When an O atom (bonded to 1 In and 2 Ga; 2.72 Å from the defect) at an O vacancy holding one H (charge +1; as H on metal; the missing O was bonded to 1 In and 2 Ga; nearest metals Ga at 1.9 Å, In at 2.0 Å, Ga at 2.9 Å, In at 3.1 Å and Zn at 3.3 Å) in amorphous In-Ga-Zn-O (In:Ga:Zn = 1:2:1) is calculated with HSE06 on r2SCAN geometries (remark: such values missed their lab check; a learned potential made the glass; includes a lasting rearrangement of the glass), the C_Q(¹⁷O) is 5.08 MHz.
When an O atom (bonded to 2 In and 1 Ga; 2.80 Å from the defect) at an O vacancy holding one H (charge -1; as H on metal; the missing O was bonded to 4 In; nearest metals In at 2.0 Å, In at 2.1 Å, In at 2.2 Å, In at 2.8 Å and Ga at 3.3 Å) in indium gallium oxide (amorphous, 1 In per 2 Ga) is calculated with HSE06 on r2SCAN geometries (remark: such values missed their lab check; a learned potential made the glass; metals trap two of the electrons, and in HSE06 such forms are almost never as stable as charge +1), the C_Q(¹⁷O) is 5.79 MHz.
When an O atom (bonded to 1 In, 1 Ga and 2 Zn at 1.90 to 2.28 Å) in amorphous In-Ga-Zn-O (In:Ga:Zn = 1:1:2) (quenched sample no. 6, free of defects) is calculated with LAK on r2SCAN geometries (remark: such values missed their lab check; a learned potential made the glass), the C_Q(¹⁷O) is 4.05 MHz.
When an O atom (of a hydroxyl; neighbours In at 2.24 Å (which has 6 O), In at 2.27 Å (6 O), In at 2.33 Å (6 O); H at 1.007 Å; 1.01 Å from the defect) at interstitial H (charge +1; as a hydroxyl; nearest metals Zn at 2.2 Å, In at 2.5 Å, In at 2.5 Å, Zn at 2.7 Å and In at 2.8 Å) in amorphous In-Zn oxide (In:Zn = 5:1) is calculated with LAK on r2SCAN geometries (remark: such values missed their lab check; a learned potential made the glass; the sign means little, as η is near 1), the C_Q(¹⁷O) is -4.54 MHz and the asymmetry parameter of the nuclear quadrupole interaction is 0.90.
When an O atom (bonded to 2 Ga and 1 Zn; 2.96 Å from the defect) at an O vacancy (charge +2; the missing O was bonded to 2 Ga and 1 Zn; nearest metals Zn at 2.6 Å, Ga at 2.9 Å, Ga at 3.0 Å, Ga at 3.1 Å and Ga at 3.2 Å) in gallium zinc oxide (amorphous, 2 Ga per 1 Zn) is calculated with HSE06 on r2SCAN geometries (remark: such values missed their lab check; a learned potential made the glass), the C_Q(¹⁷O) is 5.74 MHz.
We ran LAK on r2SCAN geometries on an O atom (bonded to 2 In and 1 Ga; 3.11 Å from the defect) at interstitial H (charge +1; as a hydroxyl; nearest metals Ga at 2.5 Å, Ga at 2.5 Å, Zn at 2.6 Å, In at 2.9 Å and In at 3.2 Å) in amorphous InGaZnO4 of low density (4.75 g/cm³) (remark: such values missed their lab check; a learned potential made the glass; the structure isn't a minimum in HSE06) and found that its C_Q(¹⁷O) is 4.47 MHz.
When an O atom (bonded to 3 Ga; 2.66 Å from the defect) at an O vacancy holding one H (charge -1; as H on metal; the missing O was bonded to 3 Ga; nearest metals Ga at 1.3 Å, Ga at 2.0 Å, Ga at 2.4 Å, Ga at 3.0 Å and Ga at 3.5 Å) in amorphous Ga-Zn oxide (Ga:Zn = 5:1) is calculated with LAK on r2SCAN geometries (remark: such values missed their lab check; a learned potential made the glass; metals trap two of the electrons, and in HSE06 such forms are almost never as stable as charge +1), the C_Q(¹⁷O) is 5.35 MHz.
We ran r²SCAN on an O atom (bonded to 1 In, 1 Ga and 2 Zn; 3.62 Å from the defect) at interstitial H (charge +1; as a hydroxyl; nearest metals Zn at 2.3 Å, Zn at 2.3 Å, Zn at 2.5 Å, In at 2.6 Å and In at 2.7 Å) in amorphous In-Ga-Zn-O (In:Ga:Zn = 3:1:2) (remark: such values missed their lab check; a learned potential made the glass) and found that its C_Q(¹⁷O) is -3.76 MHz and its asymmetry parameter of the nuclear quadrupole interaction is 0.58.
When an O atom (bonded to 1 In, 1 Ga and 2 Zn; 3.58 Å from the defect) at an O vacancy (charge 0; the missing O was bonded to 1 Ga and 2 Zn; nearest metals Ga at 1.6 Å, Zn at 1.7 Å, Zn at 1.8 Å, In at 3.0 Å and Ga at 3.4 Å) in amorphous In-Ga-Zn-O (In:Ga:Zn = 5:1:3) is calculated with LAK on r2SCAN geometries (remark: such values missed their lab check; a learned potential made the glass), the C_Q(¹⁷O) is -4.10 MHz.
We ran HSE06 on r2SCAN geometries on an O atom (bonded to 3 In; to 4 In without the defect; 1.77 Å from the defect) at interstitial H (charge +1; as a hydroxyl; nearest metals In at 2.4 Å, In at 2.7 Å, In at 2.8 Å, In at 2.9 Å and In at 3.3 Å) in amorphous In-Zn oxide (In:Zn = 2:1) (remark: such values missed their lab check; a learned potential made the glass) and found that its C_Q(¹⁷O) is 3.07 MHz.
When an O atom (bonded to 1 Ga and 3 Zn; 3.14 Å from the defect) at an O vacancy (charge 0; the missing O was bonded to 2 Ga and 2 Zn; nearest metals Ga at 1.6 Å, Ga at 1.7 Å, Zn at 2.6 Å, Zn at 2.8 Å and Zn at 3.3 Å) in gallium zinc oxide (amorphous, 1 Ga per 2 Zn) is calculated with HSE06 on r2SCAN geometries (remark: such values missed their lab check; a learned potential made the glass; includes a lasting rearrangement of the glass), the C_Q(¹⁷O) is 3.22 MHz.
We ran HSE06 on r2SCAN geometries on an O atom (bonded to 2 In and 1 Ga; to 3 In and 1 Ga without the defect; 3.66 Å from the defect) at interstitial H (charge +1; as a hydroxyl; nearest metals In at 2.3 Å, Ga at 2.6 Å, In at 2.6 Å, In at 2.7 Å and Ga at 2.9 Å) in amorphous In-Ga-Zn oxide (In:Ga:Zn = 2:2:1) (remark: such values missed their lab check; a learned potential made the glass) and found that its C_Q(¹⁷O) is 3.94 MHz.
We ran HSE06 on r2SCAN geometries on an O atom (bonded to 2 In and 2 Zn; 3.04 Å from the defect) at an O vacancy (charge 0; the missing O was bonded to 4 Zn; nearest metals Zn at 1.6 Å, Zn at 1.7 Å, Zn at 1.8 Å, Zn at 1.9 Å and Zn at 2.7 Å) in amorphous In-Ga-Zn-O (In:Ga:Zn = 1:3:6) (remark: such values missed their lab check; a learned potential made the glass) and found that its C_Q(¹⁷O) is 1.52 MHz.
We ran HSE06 on r2SCAN geometries on an O atom (bonded to 2 In and 2 Zn; 3.40 Å from the defect) at an O vacancy (charge 0; the missing O was bonded to 2 In and 3 Zn; nearest metals Zn at 1.7 Å, In at 2.0 Å, Zn at 2.2 Å, Zn at 2.6 Å and In at 2.6 Å) in indium zinc oxide (amorphous, 1 In per 1 Zn) (remark: such values missed their lab check; a learned potential made the glass) and found that its C_Q(¹⁷O) is -2.42 MHz.
We ran r²SCAN on an O atom (bonded to 3 In and 1 Zn; 2.88 Å from the defect) at an O vacancy holding two H (charge +2; as one H on metal and a hydroxyl; the missing O was bonded to 2 In, 1 Ga and 1 Zn; nearest metals Zn at 1.9 Å, In at 2.2 Å, Ga at 2.4 Å, In at 2.6 Å and Zn at 3.2 Å) in amorphous In-Ga-Zn-O (In:Ga:Zn = 2:1:2) (remark: such values missed their lab check; a learned potential made the glass) and found that its C_Q(¹⁷O) is 3.25 MHz and its asymmetry parameter of the nuclear quadrupole interaction is 0.38.
When an O atom (bonded to 4 In; 3.60 Å from the defect) at interstitial H (charge +1; as a hydroxyl; nearest metals Zn at 2.5 Å, In at 2.5 Å, In at 2.6 Å, Ga at 2.7 Å and In at 3.1 Å) in amorphous In-Ga-Zn-O (In:Ga:Zn = 2:1:1) is calculated with r²SCAN (remark: such values missed their lab check; a learned potential made the glass; the sign means little, as η is near 1), the C_Q(¹⁷O) is -2.42 MHz and the asymmetry parameter of the nuclear quadrupole interaction is 0.95.
When an O atom (bonded to 4 In; 2.76 Å from the defect) at an O vacancy holding one H (charge +1; as H on metal; the missing O was bonded to 2 In, 1 Ga and 1 Zn; nearest metals In at 2.1 Å, Zn at 2.2 Å, In at 2.2 Å, Ga at 2.4 Å and In at 3.6 Å) in amorphous In-Ga-Zn oxide (In:Ga:Zn = 10:1:1) is calculated with LAK on r2SCAN geometries (remark: such values missed their lab check; a learned potential made the glass), the C_Q(¹⁷O) is 2.54 MHz.
We ran HSE06 on r2SCAN geometries on an O atom (bonded to 1 In and 3 Zn; 3.59 Å from the defect) at an O vacancy holding two H (charge +2; as one H on metal and a hydroxyl; the missing O was bonded to 1 In and 3 Zn; nearest metals Zn at 1.9 Å, Zn at 2.0 Å, Zn at 2.4 Å, In at 2.6 Å and Ga at 3.1 Å) in amorphous In-Ga-Zn-O (In:Ga:Zn = 1:1:4) (remark: such values missed their lab check; a learned potential made the glass) and found that its C_Q(¹⁷O) is -2.13 MHz.
We ran HSE06 on r2SCAN geometries on an O atom (bonded to 1 Ga and 3 Zn at 1.86 to 2.08 Å) in amorphous In-Ga-Zn-O (In:Ga:Zn = 2:1:3) (quenched sample no. 1, free of defects) (remark: such values missed their lab check; a learned potential made the glass) and found that its C_Q(¹⁷O) is 2.56 MHz.
When an O atom (bonded to 1 Ga and 2 Zn; 3.88 Å from the defect) at an O vacancy holding two H (charge +2; as one H on metal and a hydroxyl; the missing O was bonded to 2 Ga and 1 Zn; nearest metals Ga at 1.7 Å, Ga at 2.1 Å, Zn at 2.2 Å, Zn at 3.3 Å and Zn at 3.5 Å) in gallium zinc oxide (amorphous, 1 Ga per 1 Zn) is calculated with LAK on r2SCAN geometries (remark: such values missed their lab check; a learned potential made the glass; the sign means little, as η is near 1), the C_Q(¹⁷O) is -3.87 MHz.
We ran HSE06 on r2SCAN geometries on an O atom (bonded to 2 In and 2 Zn at 2.08 to 2.21 Å) in indium zinc oxide (amorphous, 1 In per 5 Zn) (quenched sample no. 1, free of defects) (remark: such values missed their lab check; a learned potential made the glass) and found that its C_Q(¹⁷O) is 3.55 MHz.
When an O atom (bonded to 4 In; 2.87 Å from the defect) at an O vacancy holding one H (charge +1; as H on metal; the missing O was bonded to 3 In; nearest metals In at 1.6 Å, In at 2.2 Å, In at 2.4 Å, In at 3.1 Å and In at 3.8 Å) in glassy In2O3 is calculated with r²SCAN (remark: such values missed their lab check; a learned potential made the glass; includes a lasting rearrangement of the glass), the C_Q(¹⁷O) is 1.03 MHz and the asymmetry parameter of the nuclear quadrupole interaction is 0.43.
When an O atom (bonded to 3 In and 1 Zn; 2.68 Å from the defect) at an O vacancy (charge +2; the missing O was bonded to 4 In; nearest metals In at 2.1 Å, In at 2.2 Å, In at 2.4 Å, In at 2.8 Å and Zn at 3.0 Å) in indium zinc oxide (amorphous, 1 In per 2 Zn) is calculated with LAK on r2SCAN geometries (remark: such values missed their lab check; a learned potential made the glass; includes a lasting rearrangement of the glass; the sign means little, as η is near 1), the C_Q(¹⁷O) is 2.93 MHz.
We ran HSE06 on r2SCAN geometries on an O atom (neighbours Ga at 1.85 Å (which has 4 O), Ga at 1.88 Å (4 O), Ga at 1.92 Å (4 O); 2.38 Å from the defect) at an O vacancy (charge +2; the missing O was bonded to 3 Ga; nearest metals Ga at 2.4 Å, Ga at 2.4 Å, Ga at 3.0 Å, Ga at 3.2 Å and Ga at 3.5 Å) in glassy Ga2O3 (remark: such values missed their lab check; a learned potential made the glass; includes a lasting rearrangement of the glass) and found that its C_Q(¹⁷O) is 5.14 MHz and its asymmetry parameter of the nuclear quadrupole interaction is 0.57.
We ran LAK on r2SCAN geometries on an O atom (bonded to 1 In and 2 Ga at 1.84 to 2.32 Å) in indium gallium oxide (amorphous, 1 In per 1 Ga) (quenched sample no. 3, free of defects) (remark: such values missed their lab check; a learned potential made the glass) and found that its C_Q(¹⁷O) is 4.96 MHz.
When an O atom (bonded to 3 In and 1 Ga at 1.83 to 2.60 Å) (the lower in coupling of 2 such) in amorphous In-Ga oxide (In:Ga = 2:1) (defect-free, quenched sample 2) is calculated with LAK on r2SCAN geometries (remark: such values missed their lab check; a learned potential made the glass), the C_Q(¹⁷O) is -3.72 MHz.
When an O atom (bonded to 4 In at 2.11 to 2.32 Å) in amorphous In-Ga oxide (In:Ga = 3:1) (defect-free, quenched sample 4) is calculated with r2SCAN with semicore states (remark: such values missed their lab check; a learned potential made the glass), the C_Q(¹⁷O) is -1.50 MHz.
When an O atom (bonded to 1 In, 2 Ga and 1 Zn; to 2 In, 2 Ga and 1 Zn without the defect; 2.80 Å from the defect) at an O vacancy holding one H (charge -1; as H on metal; the missing O was bonded to 2 In and 1 Ga; nearest metals Ga at 1.7 Å, In at 2.1 Å, Zn at 2.7 Å, In at 3.4 Å and Zn at 3.5 Å) in amorphous In-Ga-Zn-O (In:Ga:Zn = 4:2:3) is calculated with r²SCAN (remark: such values missed their lab check; a learned potential made the glass; it may ionize in a larger cell; metals trap two of the electrons, and in HSE06 such forms are almost never as stable as charge +1; includes a lasting rearrangement of the glass), the C_Q(¹⁷O) is -3.81 MHz and the asymmetry parameter of the nuclear quadrupole interaction is 0.60.
We ran LAK on r2SCAN geometries on an O atom (bonded to 2 In and 2 Zn; 3.14 Å from the defect) at an O vacancy holding one H (charge -1; as H on metal; the missing O was bonded to 1 In and 3 Zn; nearest metals Zn at 1.9 Å, Zn at 2.0 Å, Zn at 2.1 Å, In at 2.1 Å and Zn at 3.0 Å) in amorphous In-Zn oxide (In:Zn = 1:3) (remark: such values missed their lab check; a learned potential made the glass; it may ionize in a larger cell; metals trap two of the electrons, and in HSE06 such forms are almost never as stable as charge +1; the sign means little, as η is near 1) and found that its C_Q(¹⁷O) is -3.45 MHz.
We ran HSE06 on r2SCAN geometries on an O atom (of a hydroxyl; neighbours Zn at 2.14 Å (which has 4 O), In at 2.20 Å (6 O), In at 2.40 Å (6 O); H at 1.002 Å; 1.0 Å from the defect) at interstitial H (charge -1; as a hydroxyl; nearest metals In at 2.2 Å, Zn at 2.4 Å, Zn at 2.5 Å, In at 2.5 Å and In at 2.9 Å) in amorphous In-Ga-Zn oxide (In:Ga:Zn = 5:1:6) (remark: such values missed their lab check; a learned potential made the glass; metals trap two of the electrons, and in HSE06 such forms are almost never as stable as charge +1; includes a lasting rearrangement of the glass) and found that its C_Q(¹⁷O) is -4.05 MHz and its asymmetry parameter of the nuclear quadrupole interaction is 0.51.
When an O atom (bonded to 1 In, 1 Ga and 1 Zn; 3.00 Å from the defect) at an O vacancy (charge +2; the missing O was bonded to 1 In, 1 Ga and 1 Zn; nearest metals In at 2.4 Å, Zn at 2.4 Å, Ga at 3.2 Å, Ga at 3.3 Å and In at 3.4 Å) in amorphous In-Ga-Zn-O (In:Ga:Zn = 1:3:2) is calculated with LAK on r2SCAN geometries (remark: such values missed their lab check; a learned potential made the glass; includes a lasting rearrangement of the glass), the C_Q(¹⁷O) is 5.80 MHz.